Simulation summary

We ran r²SCAN on NdNi4Si in Cmmm and found that its unscreened plasma frequency is 4.26 eV, its rms Fermi velocity ⟨v_F²⟩^(1/2) is 3.89 ×10⁵ m/s, its ρ_0λ product is 11.4 ×10⁻¹⁶ Ω m², its minimum plasma frequency is 3.68 eV, its plasma frequency along the direction where it is highest is 4.84 eV and its product of bulk resistivity and mean free path (ρ_0λ) along the optimal axis is 9.78 ×10⁻¹⁶ Ω m².
We ran r²SCAN+U on AlMnO4 in I41md and found that its unscreened plasma frequency is 0.97 eV, its rms Fermi velocity ⟨v_F²⟩^(1/2) is 1.11 ×10⁵ m/s, its ρ_0λ product is 65.0 ×10⁻¹⁶ Ω m², its minimum plasma frequency is 0.88 eV, its plasma frequency along the direction where it is highest is 1.02 eV and its product of bulk resistivity and mean free path (ρ_0λ) along the optimal axis is 60.6 ×10⁻¹⁶ Ω m².